Computed values

Q: What does r2SCAN+rVV10 give for Bi6CaLa (P4/mmm, no. 123)?
A: The size of the La NMR quadrupolar coupling CQ is 1.43 MHz and the highest-frequency La NQR line is 0.306 MHz.

Task: estimate the r2SCAN+U result for B2O6Sr2V (R-3m, no. 166).
Answer: size of the V NMR quadrupolar coupling CQ 0.645 MHz, highest-frequency V NQR line 0.138 MHz, boron electric field gradient (Vzz) 2.77 ×10²¹ V/m², B-site field-gradient asymmetry parameter 0.00, size of the B NMR quadrupolar coupling CQ 2.72 MHz and highest-frequency B NQR line 1.36 MHz